When the gas-phase dissociative electron attachment e⁻ + InMe(nBu) → In(nBu) + CH3⁻ is calculated with r²SCAN-D4//ωB97X-D3(BJ) (remark: not checked against measurements), the thermochemical threshold energy at 0 K is 1.27 eV.

When the gas-phase ion-pair formation e⁻ + SnH2I → SnH2⁺ (as loosely held pieces) + I⁻ + e⁻ is calculated with B2GP-PLYP-D3(BJ)//ωB97X-D3(BJ) (remark: not checked against measurements), the thermochemical threshold energy at 0 K is 6.46 eV.

We ran r²SCAN-D4//ωB97X-D3(BJ) on PtCl⁻ formation from gaseous PtCl(CO) by electron-induced dipolar dissociation with loss of CO⁺ (remark: not checked against measurements) and found that its thermochemical threshold energy at 0 K is 14.56 eV.

When the gas-phase dissociative electron attachment e⁻ + InBrI → InBr + I⁻ is calculated with B2GP-PLYP-D3(BJ)//ωB97X-D3(BJ) (remark: not checked against measurements), the thermochemical threshold energy at 0 K is -2.02 eV.

When the gas-phase dissociative ionization e⁻ + Mg(OEt) → Mg⁺ + OEt + 2 e⁻ is calculated with r²SCAN-D4//ωB97X-D3(BJ) (remark: not checked against measurements; a structure keeps a stray imaginary mode), the thermochemical threshold energy at 0 K is 9.93 eV.

When the gas-phase dissociative ionization e⁻ + GaMe(NH2) → Ga(NH2) + CH3⁺ + 2 e⁻ is calculated with ωB97M-V//ωB97X-D3(BJ) (remark: not checked against measurements), the thermochemical threshold energy at 0 K is 10.80 eV.

When the gas-phase ion-pair formation e⁻ + Mo(cod)(CO)2 → Mo(cod)(CO)⁻ + CO⁺ + e⁻ (cod: 1,5-cyclooctadiene) is calculated with PBE0-D3(BJ)//ωB97X-D3(BJ) (remark: not checked against measurements), the thermochemical threshold energy at 0 K is 15.13 eV.

When the gas-phase dissociative electron attachment e⁻ + Pd(allyl)2 → Pd(allyl) + allyl⁻ is calculated with r²SCAN-D4//ωB97X-D3(BJ) (remark: not checked against measurements), the thermochemical threshold energy at 0 K is 2.66 eV.

When dissociative electron ionisation of an isolated AsCl₂(NCO) molecule giving neutral AsCl(NCO), Cl⁺ and 2 outgoing electrons is calculated with ωB97M-V//ωB97X-D3(BJ) (remark: not checked against measurements), the thermochemical threshold energy at 0 K is 16.17 eV.

When the gas-phase dissociative ionization e⁻ + GeMe2I2 → GeMe2I⁺ + I + 2 e⁻ is calculated with CCSD(T)//ωB97X-D3(BJ) (remark: not checked against measurements), the thermochemical threshold energy at 0 K is 9.66 eV.

We ran PBE0-D3(BJ)//ωB97X-D3(BJ) on the gas-phase dissociative ionization e⁻ + YHEt2 → YEt2⁺ + H + 2 e⁻ (remark: not checked against measurements) and found that its thermochemical threshold energy at 0 K is 8.10 eV.

We ran r²SCAN-D4//ωB97X-D3(BJ) on e + CoCl(CO) → CO + CoCl+ + 2e (dissociative ionization, gas phase) (remark: not checked against measurements) and found that its thermochemical threshold energy at 0 K is 11.03 eV.

When the gas-phase dissociative electron attachment e⁻ + As(OMe)3 → As(OMe)2 + OCH3⁻ is calculated with B2GP-PLYP-D3(BJ)//ωB97X-D3(BJ) (remark: not checked against measurements), the thermochemical threshold energy at 0 K is 1.81 eV.

We ran r²SCAN-D4//ωB97X-D3(BJ) on the electron-induced dipolar dissociation of gaseous Sc(NH₂)₂ into Sc(NH₂)⁺ and NH₂⁻ (remark: not checked against measurements) and found that its thermochemical threshold energy at 0 K is 9.25 eV.

When the gas-phase dissociative ionization e⁻ + LuBr2 → LuBr + Br⁺ + 2 e⁻ is calculated with ωB97M-V//ωB97X-D3(BJ) (remark: not checked against measurements), the thermochemical threshold energy at 0 K is 15.35 eV.

When the gas-phase dissociative ionization e⁻ + AlH3(SMe2) → AlH2(SMe2) + H⁺ + 2 e⁻ is calculated with CCSD(T)//ωB97X-D3(BJ) (remark: not checked against measurements), the thermochemical threshold energy at 0 K is 17.26 eV.

We ran ωB97M-V//ωB97X-D3(BJ) on the gas-phase dissociative electron attachment e⁻ + GeH3Me → GeH2Me + H⁻ (remark: not checked against measurements) and found that its thermochemical threshold energy at 0 K is 2.81 eV.

We ran B2GP-PLYP-D3(BJ)//ωB97X-D3(BJ) on the gas-phase ion-pair formation e⁻ + AlMe(OEt) → AlMe⁺ + OEt⁻ + e⁻ (remark: not checked against measurements) and found that its thermochemical threshold energy at 0 K is 9.48 eV.

We ran r²SCAN-D4//ωB97X-D3(BJ) on dissociative electron capture by gaseous MgH(OH) to give Mg(OH) + H⁻ (remark: not checked against measurements) and found that its thermochemical threshold energy at 0 K is 2.15 eV.

When the gas-phase ion-pair formation e⁻ + Hf(OMe)3(SMe) → Hf(OMe)2(SMe)⁺ + OCH3⁻ + e⁻ is calculated with r²SCAN-D4//ωB97X-D3(BJ) (remark: not checked against measurements), the thermochemical threshold energy at 0 K is 9.62 eV.

We ran ωB97M-V//ωB97X-D3(BJ) on the gas-phase dissociative electron attachment e⁻ + InMe(OH)2 → InMe(OH) + OH⁻ (remark: not checked against measurements) and found that its thermochemical threshold energy at 0 K is 2.04 eV.

We ran CCSD(T)//ωB97X-D3(BJ) on the gas-phase dissociative electron attachment e⁻ + RuOBr4 → RuOBr3 + Br⁻ (remark: not checked against measurements; some of this molecule's thresholds have a large triples correction) and found that its thermochemical threshold energy at 0 K is -2.04 eV.

We ran PBE0-D3(BJ)//ωB97X-D3(BJ) on the gas-phase dissociative electron attachment e⁻ + Ti(SMe)4 → Ti(SMe)3⁻ (rearranged) + SMe (remark: not checked against measurements) and found that its thermochemical threshold energy at 0 K is 1.57 eV.

We ran r²SCAN-D4//ωB97X-D3(BJ) on the gas-phase dissociative ionization e⁻ + HfCl3(NMe2) → HfCl2(NMe2) + Cl⁺ + 2 e⁻ (remark: not checked against measurements) and found that its thermochemical threshold energy at 0 K is 18.31 eV.

We ran CCSD(T)//ωB97X-D3(BJ) on the dissociative attachment process e + NHF → H + NF⁻ in the gas phase (remark: not checked against measurements) and found that its thermochemical threshold energy at 0 K is 2.95 eV.

When the gas-phase dissociative ionization e⁻ + SiF3(OPh) → SiF3⁺ + OPh + 2 e⁻ is calculated with r²SCAN-D4//ωB97X-D3(BJ) (remark: not checked against measurements), the thermochemical threshold energy at 0 K is 13.51 eV.

We ran r²SCAN-D4//ωB97X-D3(BJ) on the gas-phase dissociative ionization e⁻ + GeMe3(OiPr) → GeMe2(OiPr) + CH3⁺ + 2 e⁻ (remark: not checked against measurements) and found that its thermochemical threshold energy at 0 K is 13.26 eV.

We ran CCSD(T)//ωB97X-D3(BJ) on the Cl⁻ + LaClBr⁺ ion-pair channel of gas-phase LaCl₂Br under electron impact (remark: not checked against measurements) and found that its thermochemical threshold energy at 0 K is 7.71 eV.

We ran PBE0-D3(BJ)//ωB97X-D3(BJ) on the dissociative attachment process e + IrI₄ → I + IrI₃⁻ in the gas phase (remark: not checked against measurements; a ground state's spin is unsure) and found that its thermochemical threshold energy at 0 K is -1.50 eV.

We ran r²SCAN-D4//ωB97X-D3(BJ) on dissociative electron ionisation of an isolated MoCl₃Br₂ molecule giving neutral MoCl₂Br₂, Cl⁺ and 2 outgoing electrons (remark: not checked against measurements) and found that its thermochemical threshold energy at 0 K is 15.08 eV.

When the gas-phase dissociative electron attachment e⁻ + SnH2(OMe) → SnH2⁻ + OCH3 is calculated with CCSD(T)//ωB97X-D3(BJ) (remark: not checked against measurements), the thermochemical threshold energy at 0 K is 1.03 eV.

When the Cl⁻ + AlClBr⁺ ion-pair channel of gas-phase AlCl₂Br under electron impact is calculated with PBE0-D3(BJ)//ωB97X-D3(BJ) (remark: not checked against measurements), the thermochemical threshold energy at 0 K is 9.05 eV.